DFT results

titanium molybdenum carbide Ti3Mo3C4 (P3m1) by r2SCAN → E_form -0.34 eV/atom
RbAuTeSe2 (C2/c), on the lattice of CsAuTeSe2 by PET-OMat-S+D3(BJ) (machine-learned potential) → polycrystalline shear modulus in the Voigt-Reuss-Hill approximation 7.65 GPa, E_Hill 19.08 GPa, VRH Poisson's ratio 0.247, longitudinal wave velocity of the polycrystalline aggregate 1.980 km s⁻¹, transverse sound velocity v_t of the polycrystalline aggregate 1.147 km s⁻¹, Θ_D (elastic) 118.8 K
SiCAs2 (Pmn21) by HSE06+D3(BJ) (remark: doubtful: it includes the strain energy of another functional's geometry) → E_form 0.57 eV/atom
C4Br6 (C2/m) by r2SCAN+D3(BJ) → average first-shell bond length around the Br site 1.960 Å